{"compound": "ZnCd3S4", "space_group": "#9", "system": "neutral Zn vacancy (V_{Zn}), 32-atom cell", "method": "r2SCAN", "average outward displacement of the defect's nearest neighbors [Å]": 0.082, "largest displacement magnitude among host-lattice atoms [Å]": 0.161}